Computed values

When the Os$_{Ti}$ defect in tetragonal strontium titanate (overall spin moment 2 μB when the defect charge is +2, 3 μB when it is +1) is calculated with r2SCAN + one-dimensional multiphonon theory with HSE06 coupling (remark: the carrier changes its orbital on the way; depends on the cell's size; may include a distortion of the host itself; from an extrapolated curve; such values missed their lab check badly, and real capture can be far faster), the direct multiphonon capture cross-section at 300 K (hole capture at charge +1) is 2.1e-16 cm². When a surface Zn atom (bonded to 4 O, and to Cl of the adsorbate; 1.1 Å below the adsorbate-free surface's top heavy atom) beside intact adsorbed HfCl4 on hydroxylated wurtzite ZnO(0001) (5.6 bridging OH/nm²) (at a coverage of 0.92/nm²) is calculated with HSE06 ΔSCF on r2SCAN+rVV10 geometries (remark: its lab check passed, but had no case like this; the slab has an unscreened polarization field; the slab's own field lowers the top's lines by roughly 0.2 eV against the substrate's; its calibration, in a metal, may not carry over; a bond of the surface opens), the core-level Zn 2p3/2 binding energy (from the vacuum level of the adsorbate-free surface, calibrated to one measured line) is 1024.46 eV. When gaseous Sn(SiH3)2 (name: bis(silyl)tin) is calculated with binary-encounter-Bethe (BEB) theory on G0W0 levels//ωB97X-D3(BJ) (remark: not checked against measurements), the total electron-impact ionization cross section at 10 eV is 0.840 Å², the total electron-impact ionization cross section at 12 eV is 2.04 Å², the total electron-impact ionization cross section at 15 eV is 4.70 Å², the total electron-impact ionization cross section at 20 eV is 8.69 Å², the total electron-impact ionization cross section at 30 eV is 13.1 Å² and the total electron-impact ionization cross section at 50 eV is 15.1 Å². We ran LAK on r2SCAN geometries on an In atom (bonded to 6 O; 3.85 Å from the defect) at an O vacancy (charge 0; the missing O was bonded to 2 In and 2 Zn; nearest metals Zn at 1.4 Å, Zn at 1.5 Å, In at 2.4 Å, In at 2.6 Å and Zn at 3.6 Å) in amorphous phase of In-Ga-Zn-O with 3:1:1 cation stoichiometry (remark: such values missed their lab check, which had only other elements; a learned potential made the glass) and found that its quadrupole coupling C_Q of ¹¹⁵In is 147 MHz. We ran RPBE//rev-vdW-DF2 on the reaction Co(tmeda)Cl2* → Co(CH3N(CH3)CH2CHN(CH3)CH3)Cl2* + H* on Co/Si-terminated CoSi2(110) (tmeda: tetramethylethylenediamine) (remark: this method puts whole depositions too far uphill) and found that its reaction energy (each species adsorbed separately) is 0.30 eV. We ran G0W0@ωB97X-D3(BJ)//ωB97X-D3(BJ) on gaseous PdI (name: palladium monoiodide) (remark: not checked against measurements) and found that its binding energy of occupied level 7 (counted from the highest, with levels of like energy grouped) is 11.5 eV, its binding energy of occupied level 8 (counted from the highest, with levels of like energy grouped) is 12.3 eV and its binding energy of occupied level 9 (counted from the highest, with levels of like energy grouped) is 20.0 eV. We ran r²SCAN on interstitial H in amorphous In-Si oxide (In:Si = 14:1) (charge -1, as a hydroxyl whose O is bonded to In at 2.28 Å, In at 2.33 Å, In at 2.36 Å, with the next O 2.11 Å from H) (remark: a learned potential made the glass; this method's wavenumbers just missed their lab check) and found that its harmonic O-H stretch wavenumber is 3566 cm-1, its O-H bond length is 0.974 Å and its Bader charge of H is 0.57 e. We ran HSE06 on the C$_{i}$ defect in rhombohedral lanthanum aluminate (μ$_i$ = μ$_i$(pure element) for every species) (remark: a lower state may be missing; not checked against measurements) and found that its formation energy with Fermi level at valence band top (charge -2) is 15.19 eV.